Calculated properties

At the PBEsol level, rhombohedral lead metastannate (PbSnO3) (R-3) (at 6 GPa) shows an enthalpy relative to the Fd-3m structure of -106.2 meV/atom.